First-principles data

Formula	Symmetry	Method	Density [g/cm³]	Energy above competing phases [meV/atom]	Cohesive energy [eV/atom]	States at Fermi level [per eV per atom]
cubic Os$_{2}$Th	Fd$\bar{3}$m, #227	r²SCAN	17.87	9	7.64	0.77